compound; system; theory; remark; result
amorphous Si3N4 with 4.3 NH2 and 4.3 NH per 100 Å² of surface; "H2 adsorbed on a full inhibitor layer of 1,2,4-triazole (bound by triazole + NH2* → C2H2N3* + NH3; 3.4 per nm²), 1.16 nm² slab cell, gas phase at 10 Pa"; transition-state theory on ωB97M-V//r2SCAN+rVV10; "r2SCAN+rVV10 missed its lab check on layers' densities and losses; one patch of a glass that a learned potential made; the slab has a lower form"; log10 of the equilibrium fractional coverage by the intact molecule, ignoring reactions (250 °C) -7.9
a-TiO2 with a surface OH coverage of 4.1 per nm²; RuO4 adsorbed, 1.46 nm² slab cell, gas phase at 10 Pa; transition-state theory on r2SCAN+rVV10; "not checked against measurements; one patch of a glass that a learned potential made"; log10 of the equilibrium fractional coverage by the intact molecule, ignoring reactions (250 °C) -6.0
bare TiN(100); "HfCl4 adsorbed on a full inhibitor layer of ethanol (bound by EtOH → C2H5O* + ½ H2; 6.7 per nm²), 1.78 nm² cell, gas at 10 Pa"; transition-state theory on r2SCAN+rVV10; "not checked against measurements; with estimated vibrations"; log10 of the equilibrium fractional coverage by the intact molecule, ignoring reactions (250 °C) -9.8
amorphous SiO2 with 4.1 OH per nm²; "MoO2Br2 adsorbed on a full inhibitor layer of bis(dimethylamino)dimethylsilane (bound by SiMe2(NMe2)2 + H* → SiC4H12N* + C2H7N; 2.1 per nm²), 1.45 nm² cell, gas at 10 Pa"; transition-state theory on r2SCAN+rVV10; "not checked against measurements; one patch of a glass that a learned potential made; the slab has a lower form; with estimated vibrations"; log10 of the equilibrium fractional coverage by the intact molecule, ignoring reactions (400 °C) -7.8
bare copper(111); "bis(ethylcyclopentadienyl)ruthenium adsorbed on a full inhibitor layer of 1,3-dimethylimidazol-2-ylidene (bound by IMe → C5H7N2* + ½ H2; 3.4 per nm²), 1.48 nm² slab cell, gas phase at 10 Pa"; transition-state theory on r2SCAN+rVV10; "not checked against measurements; with estimated vibrations"; log10 of the equilibrium fractional coverage by the intact molecule, ignoring reactions (250 °C) -8.1
bare cobalt(0001); "bis(ethylcyclopentadienyl)ruthenium adsorbed on a full inhibitor layer of ethanol (bound by EtOH → C2H5O* + ½ H2; 5.4 per nm²), less one molecule per cell,, 1.47 nm² slab cell, gas phase at 10 Pa"; transition-state theory on optB88-vdW//r2SCAN+rVV10; "not checked against measurements; the reference layer relaxed to a lower form; with estimated vibrations"; log10 of the equilibrium fractional coverage by the intact molecule, ignoring reactions (250 °C) -7.7
bare tungsten(110); "isopropoxodimethylaluminium adsorbed on a full inhibitor layer of (dimethylamino)trimethylsilane (bound by SiMe3(NMe2) → SiC5H14N* + ½ H2; 2.0 per nm²), 1.48 nm² slab cell, gas phase at 10 Pa"; transition-state theory on rev-vdW-DF2//r2SCAN+rVV10; "not checked against measurements; with estimated vibrations"; log10 of the equilibrium fractional coverage by the intact molecule, ignoring reactions (250 °C) -9.7
hydroxylated monoclinic ZrO2(-111), with 4.5 bridging OH per nm²; "tetrakis(dimethylamido)hafnium adsorbed on a full inhibitor layer of acetic acid (bound by AcOH + OH* → C2H3O2* + H2O; 4.5 per nm²), less one molecule per cell,, 1.33 nm² cell, gas at 10 Pa"; transition-state theory on HSE06-D3(BJ)//r2SCAN+rVV10; "not checked against measurements; with estimated vibrations"; log10 of the equilibrium fractional coverage by the intact molecule, ignoring reactions (250 °C) -11.5
amorphous HfO2 with 6.7 OH per nm²; aniline adsorbed, 1.19 nm² cell, gas at 10 Pa; transition-state theory on optB88-vdW//r2SCAN+rVV10; "not checked against measurements; one patch of a glass that a learned potential made"; log10 of the equilibrium fractional coverage by the intact molecule, ignoring reactions (250 °C) -1.4
Si(100)-(2×1), with one H on each dimer atom; (tert-butyl)phosphine adsorbed, 1.18 nm² cell, gas at 10 Pa; transition-state theory on r2SCAN+rVV10; not checked against measurements; log10 of the equilibrium fractional coverage by the intact molecule, ignoring reactions (250 °C) -9.8
amorphous Al2O3 with 7.2 OH per nm²; "Mo(CO)6 adsorbed on a full inhibitor layer of CF3COOH (bound by CF3COOH + OH* → C2O2F3* + H2O; 3.6 per nm²), less one molecule per cell,, 1.11 nm² cell, gas at 10 Pa"; transition-state theory on HSE06-D3(BJ)//r2SCAN+rVV10; "not checked against measurements; one patch of a glass that a learned potential made; the slab has a lower form; with estimated vibrations"; log10 of the equilibrium fractional coverage by the intact molecule, ignoring reactions (250 °C) -3.9
bare ruthenium(0001); "(cyclopentadienyl)tris(dimethylamido)hafnium adsorbed on a full inhibitor layer of 1-hexyne (bound by BuCCH → C6H9* + ½ H2; 6.3 per nm²), less one molecule per cell,, 1.57 nm² slab cell, gas phase at 10 Pa"; transition-state theory on r2SCAN+rVV10; "not checked against measurements; with estimated vibrations"; log10 of the equilibrium fractional coverage by the intact molecule, ignoring reactions (250 °C) -10.4
a-Ta2O5 with a surface OH coverage of 4.7 per nm²; aniline adsorbed, 1.27 nm² slab cell, gas phase at 10 Pa; transition-state theory on ωB97M-V//r2SCAN+rVV10; "not checked against measurements; one patch of a glass that a learned potential made; the slab has a lower form"; log10 of the equilibrium fractional coverage by the intact molecule, ignoring reactions (250 °C) -0.2
hydroxylated wurtzite ZnO(0001), with 5.6 bridging OH per nm²; RuO4 adsorbed, 1.08 nm² cell, gas at 10 Pa; transition-state theory on optB88-vdW//r2SCAN+rVV10; "not checked against measurements; includes a rearrangement of the surface; the polar slab has an unscreened field"; log10 of the equilibrium fractional coverage by the intact molecule, ignoring reactions (250 °C) -3.8
amorphous MoO3 with 4.1 OH per nm² (a model of molybdenum's native oxide); "MoCl5 adsorbed on a full inhibitor layer of butanethiol (bound by BuSH + OH* → C4H9S* + H2O; 4.1 per nm²), 1.46 nm² cell, gas at 10 Pa"; transition-state theory on HSE06-D3(BJ)//r2SCAN+rVV10; "not checked against measurements; one patch of a glass that a learned potential made; with estimated vibrations"; log10 of the equilibrium fractional coverage by the intact molecule, ignoring reactions (400 °C) -6.8
AlN(0001), with NH2 on three in four of the top Al atoms and NH3 on the rest, carrying the product of N-H* + MoF6 → N-MoF5* + HF; H2 adsorbed, 1.00 nm² cell, gas at 10 Pa; transition-state theory on rev-vdW-DF2//r2SCAN+rVV10; "not checked against measurements; the polar slab has an unscreened field; the precursor's own reaction is doubtful; the reference surface relaxed to a lower form"; log10 of the equilibrium fractional coverage by the intact molecule, ignoring reactions (250 °C) -7.9
bare platinum(111); "MoO2Cl2 adsorbed on a full inhibitor layer of 3-hexyne (bound by hexyne → C6H9* + ½ H2; 3.0 per nm²), 1.67 nm² slab cell, gas phase at 10 Pa"; transition-state theory on optB88-vdW//r2SCAN+rVV10; "not checked against measurements; with estimated vibrations"; log10 of the equilibrium fractional coverage by the intact molecule, ignoring reactions (400 °C) -7.1
clean TiSi2(001) with the C54 structure; tricarbonyl(cycloheptatriene)molybdenum adsorbed, 1.57 nm² slab cell, gas phase at 10 Pa; transition-state theory on optB88-vdW//r2SCAN+rVV10; "not checked against measurements; a lower, reacted state exists; includes a rearrangement of the surface; the adsorbed molecule has a nearly broken bond; the slab has a lower form"; log10 of the equilibrium fractional coverage by the intact molecule, ignoring reactions (250 °C) 0.0
bare molybdenum(110); "MoOF4 adsorbed on a full inhibitor layer of (dimethylamino)trimethylsilane (bound by SiMe3(NMe2) → SiC5H14N* + ½ H2; 2.0 per nm²), less one molecule per cell,, 1.54 nm² slab cell, gas phase at 10 Pa"; transition-state theory on r2SCAN+rVV10; "not checked against measurements; with estimated vibrations"; log10 of the equilibrium fractional coverage by the intact molecule, ignoring reactions (400 °C) 0.0
Cu2O(100) with 5.6 bridging OH per nm² (a model of copper's native oxide); "MoCl5 adsorbed on a full inhibitor layer of butanethiol (bound by BuSH + OH* → C4H9S* + H2O; 5.6 per nm²), 1.43 nm² cell, gas at 10 Pa"; transition-state theory on r2SCAN+rVV10; "not checked against measurements; the adsorbed precursor is ionized, so this holds only at about one per cell; with estimated vibrations"; log10 of the equilibrium fractional coverage by the intact molecule, ignoring reactions (400 °C) -6.3
θ-TaN(0001), with a full layer of NH in the places of the next N; H2 adsorbed, 0.89 nm² slab cell, gas phase at 10 Pa; transition-state theory on optB88-vdW//r2SCAN+rVV10; "not checked against measurements; its electronic state is in doubt"; log10 of the equilibrium fractional coverage by the intact molecule, ignoring reactions (250 °C) -7.7